trigonal AlScP2 [P3m1, No. 156] by r2SCAN+rVV10 => theoretical density 2.84 g/cm^3, energy relative to the most stable decomposition products 74 meV per atom, cohesive energy E_c 4.91 eV/atom, density of states at the Fermi energy 0.14 per eV per atom
rhombohedral ZnSiO2 [R-3m, No. 166] by DFT-r2SCAN => theoretical density 4.17 g/cm^3, energy relative to the most stable decomposition products 297 meV per atom, cohesive energy E_c 4.92 eV/atom, density of states at the Fermi energy 0.06 per eV per atom
CoSnWO6 [P2] by r2SCAN+U+rVV10 => theoretical density 7.53 g/cm^3, energy relative to the most stable decomposition products 18 meV per atom
trigonal Cu2PtP2 [P-3m1, No. 164] by r2SCAN+rVV10 => theoretical density 8.98 g/cm^3, energy relative to the most stable decomposition products 411 meV per atom, cohesive energy E_c 4.36 eV/atom, density of states at the Fermi energy 0.42 per eV per atom